Computed values

the oxygen monovacancy in the near-interface region of nitrogen-incorporated SiO2 on the 4H-SiC polar faces (2.3 Å into the amorphous SiO2 from interface 2, the C face, (000-1), of 4H-SiC against nitrided SiO2, at a site bonded to 2 Si) was studied in DFT (r2SCAN) (remark: one site in one model; a metastable level in HSE06; the same calculation in HSE06 missed its lab check), where its thermodynamic transition level ε(+1/0) relative to the 4H-SiC valence band maximum equals 0.22 eV.